Calculated properties

At the DFT (PBEsol) level, trigonal Ge$_3$C (P3m1, No. 156) (+1.2% biaxial strain in the (10-10) plane) shows a c-axis lattice parameter of 12.21 Å, a density of 5.537 g/cm³, a mean nearest-neighbor separation of 2.146 Å, a shortest C–neighbor distance in the first coordination shell of 1.995 Å, a first-shell C bond distance (max.) of 2.178 Å and a strain along the (10-10) plane normal of -0.814 %.
At the rev-vdW-DF2 level, orthorhombic MoSO$_6$ (Pmn2$_1$, No. 31) (remark: doubtful) shows a c-axis lattice parameter of 4.165 Å.